{"formula": "ZrPdIn", "sg": "P63/mmc", "xc": "RPA@r2SCAN", "ΔHf [eV/atom]": -0.65}
{"formula": "calcium indate (CaIn2O4)", "sg": "Cmcm", "xc": "GGA-PBEsol", "ΔHf [eV/atom]": -2.05}
{"formula": "SnGeTe", "sg": "P4/nmm", "xc": "AM05", "ΔHf [eV/atom]": 0.04}
{"formula": "ordered Sr0.5Ca0.5SnTeS", "sg": "P2/m", "xc": "PET-OMat-S (machine-learned potential)", "ΔHf [eV/atom]": -0.99}
{"formula": "InHSe", "sg": "P-1", "xc": "rev-vdW-DF2", "ΔHf [eV/atom]": -0.30}
{"formula": "Na2PbHgCl6", "sg": "R3", "xc": "r²SCAN", "ΔHf [eV/atom]": -1.47}
{"formula": "La3Zn2Sn", "sg": "P4/mmm", "xc": "SevenNet-l3i5 (machine-learned potential)", "ΔHf [eV/atom]": -0.48}
{"formula": "NbTiSiGe3", "sg": "C2", "xc": "MS0", "remark": "doubtful: it includes the strain energy of another functional's geometry", "ΔHf [eV/atom]": -0.41}
{"formula": "calcium sulfate (CaSO4)", "sg": "I41/amd", "measured": "CaSO4 (Cmcm): formation enthalpy = -1432.7 kJ/mol (298 K)", "xc": "AM05", "remark": "doubtful: it includes the strain energy of another functional's geometry", "ΔHf [eV/atom]": -2.12}
{"formula": "bismuth trifluoride (BiF3)", "sg": "Cmcm", "measured": "BiF3 (phase not stated): formation enthalpy = -900 kJ/mol, or -2.33 eV/atom (298 K)", "xc": "PET-MAD-S 1.6 (machine-learned potential)", "ΔHf [eV/atom]": -2.63}
{"formula": "Sr2CdBi2", "sg": "Cmc21", "xc": "optB88-vdW", "ΔHf [eV/atom]": -0.75}
{"formula": "YSi2TaO8", "sg": "I-4m2", "xc": "r2SCAN+D3(BJ)", "ΔHf [eV/atom]": -3.26}
{"formula": "Fe3RuGa12", "sg": "Amm2", "xc": "GGA-PBEsol", "ΔHf [eV/atom]": -0.30}
{"formula": "BaLaIn4", "sg": "P6/mmm", "xc": "r²SCAN", "ΔHf [eV/atom]": -0.60}
{"formula": "Ti6AgAu", "sg": "Pm-3", "xc": "HSE", "ΔHf [eV/atom]": -0.14}
{"formula": "CuTiP2", "sg": "P4/nmm", "xc": "MS2", "ΔHf [eV/atom]": -0.59}
{"formula": "ordered Mg0.2Hg0.2Zn0.6Se", "sg": "R3m", "xc": "GGA-PBEsol", "ΔHf [eV/atom]": -0.66}
{"formula": "Ag2AuCu5", "sg": "Cmmm", "xc": "vdW-DF-cx", "remark": "doubtful: it includes the strain energy of another functional's geometry", "ΔHf [eV/atom]": 0.05}
{"formula": "Ga3NPAs", "sg": "P3m1", "xc": "r²SCAN", "ΔHf [eV/atom]": -0.26}
{"formula": "InNbO4", "sg": "P2/c", "xc": "LDA", "ΔHf [eV/atom]": -2.63}
{"formula": "Hf3VC4", "sg": "I4/mmm", "xc": "PET-OMat-S (machine-learned potential)", "ΔHf [eV/atom]": -0.78}
{"formula": "CaZn2Si2", "sg": "P63/mmc", "xc": "r²SCAN", "remark": "doubtful: it includes the strain energy of another functional's geometry", "ΔHf [eV/atom]": -0.13}
{"formula": "Mg3RuNi2In3", "sg": "P-62m", "xc": "MACE-MPA-0 (machine-learned potential)", "ΔHf [eV/atom]": -0.06}
{"formula": "RuPt2CuAl2", "sg": "P-4m2", "xc": "mBEEF", "ΔHf [eV/atom]": -0.36}
{"formula": "CaAg4P2", "sg": "R-3m", "xc": "r²SCAN", "ΔHf [eV/atom]": -0.31}
{"formula": "NaLi2O9", "sg": "Imm2", "xc": "SevenNet-0 (machine-learned potential)", "remark": "doubtful: it relaxed to a cell whose proportions differ from the given one's by over 8%", "ΔHf [eV/atom]": -0.65}
{"formula": "NiAu5Sn6", "sg": "R-3", "xc": "r2SCAN+rVV10", "ΔHf [eV/atom]": -0.15}
{"formula": "Ga4N3P", "sg": "Cm", "xc": "PBEsol+D3(BJ)", "remark": "doubtful: it includes the strain energy of another functional's geometry", "ΔHf [eV/atom]": -0.51}
{"formula": "Mo3Ir", "sg": "P2/m", "xc": "AM05", "remark": "doubtful: it includes the strain energy of another functional's geometry", "ΔHf [eV/atom]": 0.05}
{"formula": "ordered SrCdSi0.25Ge0.75", "sg": "I4mm", "xc": "LDA", "remark": "doubtful: it includes the strain energy of another functional's geometry", "ΔHf [eV/atom]": -0.52}
{"formula": "Ti3Cu", "sg": "P4/mmm", "xc": "MACE-MPA-0 (machine-learned potential)", "ΔHf [eV/atom]": -0.05}
{"formula": "Ga4B3As7", "sg": "R3m", "xc": "LDA", "remark": "doubtful: it includes the strain energy of another functional's geometry", "ΔHf [eV/atom]": 0.01}